amorphous Si₃N₄ with F and NH surface densities of 4.3 and 4.3 nm⁻², respectively, etch step (*N)3SiF + HF(g) + NH3(g) → (*N)2SiF2 + *NH + NH3(g) (HF breaking the Si-N back bond, with NH3 as the proton's relay), attack on the 1.80 Å bond of the Si with pre-reaction bonds to F (1.58 Å) and N (1.73, 1.77, 1.80 Å), in a cell of 1.16 nm²
functional: HSE06-D3(BJ)//r2SCAN+rVV10
remark: r2SCAN+rVV10 missed its lab check on barriers; a barrierless path may exist; a higher saddle may lie on the way; a lower path may exist; its edge-sharing tetrahedra may be unusually reactive; one patch of a glass that a learned potential made; one site of one small amorphous model; the saddle covers only a later part of the step; the saddle covers only part of the step; the surface is metastable, as it has a lower form
backward barrier from the surface-bound products: 3.44 eV